Computed values

Calculations on an O atom (neighbours Ga at 1.94 Å (which has 4 O), Zn at 2.00 Å (4 O), Zn at 2.02 Å (3 O), Zn at 2.04 Å (4 O); 2.5 Å from the defect) at an O vacancy (charge 0; the missing O was bonded to 2 In and 2 Zn; nearest metals Zn at 1.6 Å, In at 1.9 Å, In at 2.4 Å, Zn at 2.6 Å and Ga at 3.3 Å) in non-crystalline In–Ga–Zn oxide with [In]:[Ga]:[Zn] = 1:1:2 (broadened by 1 eV, energy scale aligned to the experimental peak of ZnO) with r2SCAN with half a core hole (remark: such values missed their lab check; a learned potential made the glass) yield an onset of the O K-edge absorption (where the cross-section reaches 0.25 Mb) of 532.27 eV, a centroid of the O K-edge absorption (over 528 to 548 eV) of 538.78 eV, a peak energy of the O K-edge absorption (1st of 3 peaks) of 534.8 eV, a peak energy of the O K-edge absorption (2nd of 3 peaks) of 538.0 eV and a peak energy of the O K-edge absorption (3rd of 3 peaks) of 544.6 eV.
With r2SCAN with half a core hole, we obtain for an O atom (neighbours In at 2.08 Å (which has 5 O), In at 2.10 Å (6 O), In at 2.24 Å (6 O); 2.49 Å from the defect) at an O vacancy (charge 0; the missing O was bonded to 4 In; nearest metals In at 1.9 Å, In at 2.1 Å, In at 2.2 Å, In at 2.6 Å and In at 3.6 Å) in amorphous indium gallium oxide with an atomic In:Ga ratio of 2:1 (broadened by 1 eV, energy scale aligned to the experimental peak of ZnO) (remark: such values missed their lab check; a learned potential made the glass; it may ionize in a larger cell) an onset of the O K-edge absorption (where the cross-section reaches 0.25 Mb) of 531.04 eV, a centroid of the O K-edge absorption (over 528 to 548 eV) of 538.20 eV, a peak energy of the O K-edge absorption (1st of 3 peaks) of 532.9 eV, a peak energy of the O K-edge absorption (2nd of 3 peaks) of 535.2 eV and a peak energy of the O K-edge absorption (3rd of 3 peaks) of 539.1 eV.
Calculations on an O atom (neighbours Ga at 1.83 Å (which has 4 O), Ga at 1.90 Å (4 O), Zn at 1.95 Å (4 O)) in amorphous gallium zinc oxide with an atomic Ga:Zn ratio of 5:1 (non-defective cell, melt-quench realization 7, spectrum broadened by 1 eV, photon energies calibrated using the experimental ZnO peak) with r2SCAN with half a core hole (remark: such values missed their lab check; a learned potential made the glass) yield an onset of the O K-edge absorption (where the cross-section reaches 0.25 Mb) of 532.65 eV, a centroid of the O K-edge absorption (over 528 to 548 eV) of 539.24 eV and a peak energy of the O K-edge absorption (the only peak) of 538.1 eV.
With r2SCAN with half a core hole, we obtain for an O atom (neighbours Ga at 1.89 Å (which has 4 O), Ga at 1.91 Å (4 O), Ga at 1.98 Å (4 O); 1.68 Å from the defect) at an O vacancy (charge +2; the missing O was bonded to 1 In and 2 Ga; nearest metals Ga at 1.6 Å, Ga at 2.1 Å, In at 2.3 Å, In at 3.3 Å and Zn at 3.6 Å) in a-InGaZnO<sub>4</sub> (cooling rate 270 K/ps) (broadened by 1 eV, energy scale aligned to the experimental peak of ZnO) (remark: such values missed their lab check; a learned potential made the glass; includes a lasting rearrangement of the glass) an onset of the O K-edge absorption (where the cross-section reaches 0.25 Mb) of 532.27 eV, a centroid of the O K-edge absorption (over 528 to 548 eV) of 538.74 eV, a peak energy of the O K-edge absorption (1st of 2 peaks) of 536.1 eV and a peak energy of the O K-edge absorption (2nd of 2 peaks) of 542.3 eV.
Calculations on an O atom (neighbours Ga at 1.80 Å (which has 4 O), In at 2.02 Å (6 O), In at 2.22 Å (7 O)) in amorphous In-Ga oxide (In:Ga = 1:2) (defect-free, quenched sample 7, 1 eV broadening, energy scale calibrated to ZnO's measured peak) with r2SCAN with a full core hole (remark: such values missed their lab check; a learned potential made the glass) yield an onset of the O K-edge absorption (where the cross-section reaches 0.25 Mb) of 531.84 eV, a centroid of the O K-edge absorption (over 528 to 548 eV) of 538.81 eV, a peak energy of the O K-edge absorption (1st of 3 peaks) of 533.2 eV, a peak energy of the O K-edge absorption (2nd of 3 peaks) of 535.5 eV and a peak energy of the O K-edge absorption (3rd of 3 peaks) of 540.0 eV.
With r2SCAN with a full core hole, we obtain for an O atom (neighbours Ga at 1.85 Å (which has 4 O), Zn at 1.99 Å (4 O), Zn at 2.05 Å (4 O), Zn at 2.06 Å (4 O)) in non-crystalline In–Ga–Zn oxide with [In]:[Ga]:[Zn] = 2:1:3 (non-defective cell, melt-quench realization 3, spectrum broadened by 1 eV, photon energies calibrated using the experimental ZnO peak) (remark: such values missed their lab check; a learned potential made the glass) an onset of the O K-edge absorption (where the cross-section reaches 0.25 Mb) of 532.78 eV, a centroid of the O K-edge absorption (over 528 to 548 eV) of 538.36 eV, a peak energy of the O K-edge absorption (1st of 2 peaks) of 535.6 eV and a peak energy of the O K-edge absorption (2nd of 2 peaks) of 537.5 eV.
With r2SCAN with a full core hole, we obtain for an O atom (neighbours Ga at 1.88 Å (which has 5 O), In at 2.01 Å (4 O), In at 2.09 Å (6 O)) in amorphous indium gallium oxide with an atomic In:Ga ratio of 1:5 (non-defective cell, melt-quench realization 7, spectrum broadened by 1 eV, photon energies calibrated using the experimental ZnO peak) (remark: such values missed their lab check; a learned potential made the glass) an onset of the O K-edge absorption (where the cross-section reaches 0.25 Mb) of 531.05 eV, a centroid of the O K-edge absorption (over 528 to 548 eV) of 538.65 eV, a peak energy of the O K-edge absorption (1st of 5 peaks) of 531.6 eV, a peak energy of the O K-edge absorption (2nd of 5 peaks) of 533.5 eV, a peak energy of the O K-edge absorption (3rd of 5 peaks) of 535.7 eV and a peak energy of the O K-edge absorption (4th of 5 peaks) of 538.0 eV.
Calculations on an O atom (neighbours Zn at 1.89 Å (which has 4 O), Zn at 1.96 Å (4 O), Zn at 2.00 Å (5 O), Zn at 2.18 Å (5 O)) in amorphous indium zinc oxide with an atomic In:Zn ratio of 1:5 (non-defective cell, melt-quench realization 4, spectrum broadened by 1 eV, photon energies calibrated using the experimental ZnO peak) with LAK with a full core hole on r2SCAN geometries (remark: such values missed their lab check; a learned potential made the glass) yield an onset of the O K-edge absorption (where the cross-section reaches 0.25 Mb) of 531.90 eV, a centroid of the O K-edge absorption (over 528 to 548 eV) of 538.53 eV, a peak energy of the O K-edge absorption (1st of 3 peaks) of 535.2 eV, a peak energy of the O K-edge absorption (2nd of 3 peaks) of 538.4 eV and a peak energy of the O K-edge absorption (3rd of 3 peaks) of 544.0 eV.
Calculations on an O atom (neighbours Ga at 1.82 Å (which has 4 O), Ga at 1.85 Å (4 O), Zn at 2.02 Å (5 O)) in non-crystalline In–Ga–Zn oxide with [In]:[Ga]:[Zn] = 1:4:1 (non-defective cell, melt-quench realization 6, spectrum broadened by 1 eV, photon energies calibrated using the experimental ZnO peak) with r2SCAN with a full core hole (remark: such values missed their lab check; a learned potential made the glass) yield an onset of the O K-edge absorption (where the cross-section reaches 0.25 Mb) of 532.57 eV, a centroid of the O K-edge absorption (over 528 to 548 eV) of 538.99 eV, a peak energy of the O K-edge absorption (1st of 2 peaks) of 534.5 eV and a peak energy of the O K-edge absorption (2nd of 2 peaks) of 538.0 eV.
With r2SCAN with half a core hole, we obtain for an O atom (neighbours Ga at 1.85 Å (which has 4 O), Zn at 1.90 Å (4 O), Zn at 1.91 Å (4 O)) in non-crystalline In–Ga–Zn oxide with [In]:[Ga]:[Zn] = 1:3:2 (non-defective cell, melt-quench realization 6, spectrum broadened by 1 eV, photon energies calibrated using the experimental ZnO peak) (remark: such values missed their lab check; a learned potential made the glass) an onset of the O K-edge absorption (where the cross-section reaches 0.25 Mb) of 532.44 eV, a centroid of the O K-edge absorption (over 528 to 548 eV) of 539.08 eV, a peak energy of the O K-edge absorption (1st of 5 peaks) of 535.9 eV, a peak energy of the O K-edge absorption (2nd of 5 peaks) of 538.1 eV, a peak energy of the O K-edge absorption (3rd of 5 peaks) of 542.7 eV and a peak energy of the O K-edge absorption (4th of 5 peaks) of 545.2 eV.
Calculations on an O atom (neighbours Ga at 1.86 Å (which has 4 O), Ga at 1.88 Å (5 O), Zn at 1.96 Å (4 O)) in amorphous gallium zinc oxide with an atomic Ga:Zn ratio of 1:2 (non-defective cell, melt-quench realization 5, spectrum broadened by 1 eV, photon energies calibrated using the experimental ZnO peak) with r2SCAN with half a core hole (remark: such values missed their lab check; a learned potential made the glass) yield an onset of the O K-edge absorption (where the cross-section reaches 0.25 Mb) of 532.64 eV, a centroid of the O K-edge absorption (over 528 to 548 eV) of 539.29 eV, a peak energy of the O K-edge absorption (1st of 2 peaks) of 535.0 eV and a peak energy of the O K-edge absorption (2nd of 2 peaks) of 536.6 eV.
Calculations on an O atom (of a hydroxyl; neighbours Ga at 1.88 Å (which has 4 O), Ga at 1.96 Å (5 O); H at 0.982 Å; 0.98 Å from the defect) at interstitial H (charge +1; as a hydroxyl; nearest metals Ga at 2.5 Å, Ga at 2.5 Å, Ga at 2.7 Å, Ga at 2.9 Å and Ga at 3.1 Å) in amorphous Ga2O3 (1 eV broadening, energy scale calibrated to ZnO's measured peak) with r2SCAN with a full core hole (remark: such values missed their lab check; a learned potential made the glass) yield an onset of the O K-edge absorption (where the cross-section reaches 0.25 Mb) of 534.17 eV, a centroid of the O K-edge absorption (over 528 to 548 eV) of 540.04 eV, a peak energy of the O K-edge absorption (1st of 4 peaks) of 535.5 eV, a peak energy of the O K-edge absorption (2nd of 4 peaks) of 538.2 eV, a peak energy of the O K-edge absorption (3rd of 4 peaks) of 544.0 eV and a peak energy of the O K-edge absorption (4th of 4 peaks) of 547.2 eV.
Calculations on an O atom (of a hydroxyl; neighbours Ga at 1.85 Å (which has 4 O), Ga at 2.09 Å (5 O); H at 0.987 Å; 0.99 Å from the defect) at interstitial H (charge +1; as a hydroxyl; nearest metals Ga at 2.3 Å, Ga at 2.4 Å, Ga at 2.6 Å, Zn at 2.6 Å and Zn at 3.0 Å) in amorphous gallium zinc oxide with an atomic Ga:Zn ratio of 2:1 (broadened by 1 eV, energy scale aligned to the experimental peak of ZnO) with r2SCAN with half a core hole (remark: such values missed their lab check; a learned potential made the glass) yield an onset of the O K-edge absorption (where the cross-section reaches 0.25 Mb) of 533.55 eV, a centroid of the O K-edge absorption (over 528 to 548 eV) of 540.52 eV, a peak energy of the O K-edge absorption (1st of 2 peaks) of 535.1 eV and a peak energy of the O K-edge absorption (2nd of 2 peaks) of 541.5 eV.
With LAK with a full core hole on r2SCAN geometries, we obtain for an O atom (neighbours In at 2.06 Å (which has 5 O), In at 2.07 Å (6 O), In at 2.11 Å (6 O)) in non-crystalline In–Ga–Zn oxide with [In]:[Ga]:[Zn] = 5:1:6 (non-defective cell, melt-quench realization 6, spectrum broadened by 1 eV, photon energies calibrated using the experimental ZnO peak) (remark: such values missed their lab check; a learned potential made the glass) an onset of the O K-edge absorption (where the cross-section reaches 0.25 Mb) of 531.30 eV, a centroid of the O K-edge absorption (over 528 to 548 eV) of 538.47 eV, a peak energy of the O K-edge absorption (1st of 3 peaks) of 532.6 eV, a peak energy of the O K-edge absorption (2nd of 3 peaks) of 537.4 eV and a peak energy of the O K-edge absorption (3rd of 3 peaks) of 545.2 eV.
Calculations on an O atom (neighbours Zn at 1.95 Å (which has 3 O), Zn at 1.97 Å (4 O), Zn at 2.02 Å (4 O), Zn at 2.02 Å (4 O); 2.99 Å from the defect) at an O vacancy (charge 0; the missing O was bonded to 2 Ga and 1 Zn; nearest metals Ga at 1.5 Å, Ga at 1.5 Å, Zn at 2.1 Å, Zn at 3.0 Å and Zn at 3.4 Å) in amorphous gallium zinc oxide with an atomic Ga:Zn ratio of 1:5 (broadened by 1 eV, energy scale aligned to the experimental peak of ZnO) with r2SCAN with half a core hole (remark: such values missed their lab check; a learned potential made the glass) yield an onset of the O K-edge absorption (where the cross-section reaches 0.25 Mb) of 531.65 eV, a centroid of the O K-edge absorption (over 528 to 548 eV) of 538.97 eV, a peak energy of the O K-edge absorption (1st of 4 peaks) of 534.9 eV, a peak energy of the O K-edge absorption (2nd of 4 peaks) of 537.0 eV, a peak energy of the O K-edge absorption (3rd of 4 peaks) of 538.2 eV and a peak energy of the O K-edge absorption (4th of 4 peaks) of 542.9 eV.
With LAK with a full core hole on r2SCAN geometries, we obtain for an O atom (neighbours Zn at 1.90 Å (which has 5 O), Zn at 1.94 Å (4 O), Zn at 1.95 Å (4 O)) in amorphous gallium zinc oxide with an atomic Ga:Zn ratio of 1:1 (non-defective cell, melt-quench realization 5, spectrum broadened by 1 eV, photon energies calibrated using the experimental ZnO peak) (remark: such values missed their lab check; a learned potential made the glass) an onset of the O K-edge absorption (where the cross-section reaches 0.25 Mb) of 531.54 eV, a centroid of the O K-edge absorption (over 528 to 548 eV) of 538.38 eV, a peak energy of the O K-edge absorption (1st of 4 peaks) of 534.5 eV, a peak energy of the O K-edge absorption (2nd of 4 peaks) of 537.4 eV, a peak energy of the O K-edge absorption (3rd of 4 peaks) of 540.3 eV and a peak energy of the O K-edge absorption (4th of 4 peaks) of 544.0 eV.
Calculations on an O atom (neighbours Ga at 1.86 Å (which has 4 O), Ga at 2.02 Å (5 O), In at 2.12 Å (6 O), In at 2.18 Å (6 O)) in non-crystalline In–Ga–Zn oxide with [In]:[Ga]:[Zn] = 3:2:1 (non-defective cell, melt-quench realization 5, spectrum broadened by 1 eV, photon energies calibrated using the experimental ZnO peak) with r2SCAN with a full core hole (remark: such values missed their lab check; a learned potential made the glass) yield an onset of the O K-edge absorption (where the cross-section reaches 0.25 Mb) of 532.92 eV, a centroid of the O K-edge absorption (over 528 to 548 eV) of 538.86 eV, a peak energy of the O K-edge absorption (1st of 2 peaks) of 534.9 eV and a peak energy of the O K-edge absorption (2nd of 2 peaks) of 539.6 eV.
With r2SCAN with half a core hole, we obtain for an O atom (neighbours Ga at 1.83 Å (which has 4 O), Ga at 1.90 Å (4 O), In at 2.13 Å (6 O)) in amorphous indium gallium oxide with an atomic In:Ga ratio of 1:1 (non-defective cell, melt-quench realization 6, spectrum broadened by 1 eV, photon energies calibrated using the experimental ZnO peak) (remark: such values missed their lab check; a learned potential made the glass) an onset of the O K-edge absorption (where the cross-section reaches 0.25 Mb) of 532.02 eV, a centroid of the O K-edge absorption (over 528 to 548 eV) of 539.13 eV, a peak energy of the O K-edge absorption (1st of 2 peaks) of 538.7 eV and a peak energy of the O K-edge absorption (2nd of 2 peaks) of 543.3 eV.
Calculations on an O atom (neighbours Zn at 1.87 Å (which has 3 O), Zn at 1.94 Å (4 O), Zn at 2.03 Å (4 O), Zn at 2.14 Å (4 O); 2.28 Å from the defect) at an O vacancy (charge +2; the missing O was bonded to 1 In and 2 Zn; nearest metals Zn at 2.1 Å, Zn at 2.1 Å, In at 2.5 Å, In at 3.4 Å and Zn at 3.5 Å) in amorphous indium zinc oxide with an atomic In:Zn ratio of 1:1 (broadened by 1 eV, energy scale aligned to the experimental peak of ZnO) with r2SCAN with a full core hole (remark: such values missed their lab check; a learned potential made the glass) yield an onset of the O K-edge absorption (where the cross-section reaches 0.25 Mb) of 531.56 eV, a centroid of the O K-edge absorption (over 528 to 548 eV) of 538.67 eV, a peak energy of the O K-edge absorption (1st of 4 peaks) of 532.9 eV, a peak energy of the O K-edge absorption (2nd of 4 peaks) of 535.0 eV, a peak energy of the O K-edge absorption (3rd of 4 peaks) of 540.4 eV and a peak energy of the O K-edge absorption (4th of 4 peaks) of 546.1 eV.
Calculations on an O atom (neighbours In at 2.12 Å (which has 6 O), In at 2.24 Å (6 O), In at 2.24 Å (6 O), Zn at 2.48 Å (5 O)) in non-crystalline In–Ga–Zn oxide with [In]:[Ga]:[Zn] = 5:1:3 (non-defective cell, melt-quench realization 6, spectrum broadened by 1 eV, photon energies calibrated using the experimental ZnO peak) with LAK with a full core hole on r2SCAN geometries (remark: such values missed their lab check; a learned potential made the glass) yield an onset of the O K-edge absorption (where the cross-section reaches 0.25 Mb) of 531.19 eV, a centroid of the O K-edge absorption (over 528 to 548 eV) of 537.89 eV, a peak energy of the O K-edge absorption (1st of 4 peaks) of 532.9 eV, a peak energy of the O K-edge absorption (2nd of 4 peaks) of 537.0 eV, a peak energy of the O K-edge absorption (3rd of 4 peaks) of 538.9 eV and a peak energy of the O K-edge absorption (4th of 4 peaks) of 544.0 eV.
With LAK with a full core hole on r2SCAN geometries, we obtain for an O atom (neighbours Ga at 1.89 Å (which has 5 O), Zn at 1.90 Å (4 O), Zn at 1.91 Å (5 O); 3.95 Å from the defect) at an O vacancy (charge 0; the missing O was bonded to 1 In and 3 Zn; nearest metals Zn at 1.5 Å, In at 1.9 Å, Zn at 2.3 Å, Zn at 2.5 Å and Zn at 3.7 Å) in non-crystalline In–Ga–Zn oxide with [In]:[Ga]:[Zn] = 2:1:2 (broadened by 1 eV, energy scale aligned to the experimental peak of ZnO) (remark: such values missed their lab check; a learned potential made the glass) an onset of the O K-edge absorption (where the cross-section reaches 0.25 Mb) of 531.85 eV, a centroid of the O K-edge absorption (over 528 to 548 eV) of 538.94 eV, a peak energy of the O K-edge absorption (1st of 5 peaks) of 534.5 eV, a peak energy of the O K-edge absorption (2nd of 5 peaks) of 536.0 eV, a peak energy of the O K-edge absorption (3rd of 5 peaks) of 538.7 eV and a peak energy of the O K-edge absorption (4th of 5 peaks) of 541.3 eV.
With r2SCAN with half a core hole, we obtain for an O atom (neighbours Ga at 1.93 Å (which has 4 O), In at 2.22 Å (6 O), Zn at 2.22 Å (4 O), In at 2.34 Å (6 O); 3.91 Å from the defect) at an O vacancy (charge +2; the missing O was bonded to 1 In and 2 Ga; nearest metals In at 1.9 Å, Ga at 2.5 Å, Ga at 2.6 Å, Ga at 3.0 Å and Ga at 3.3 Å) in amorphous In-Ga-Zn oxide (In:Ga:Zn = 2:3:1) (1 eV broadening, energy scale calibrated to ZnO's measured peak) (remark: such values missed their lab check; a learned potential made the glass) an onset of the O K-edge absorption (where the cross-section reaches 0.25 Mb) of 531.95 eV, a centroid of the O K-edge absorption (over 528 to 548 eV) of 537.96 eV, a peak energy of the O K-edge absorption (1st of 2 peaks) of 533.4 eV and a peak energy of the O K-edge absorption (2nd of 2 peaks) of 535.3 eV.